First-principles data

When the (1 0 0) face of PdFeZrSi2 (I-4m2, No. 119) (7.7 Å thick layer) is calculated with PBEsol (remark: doubtful: it includes the strain energy of another functional's geometry), the surface energy is 2.31 J/m2.

We ran PBEsol on the (1 1 0) face of NbP (I41md, No. 109) (3.5 Å thick layer) and found that its surface energy is 2.41 J/m2.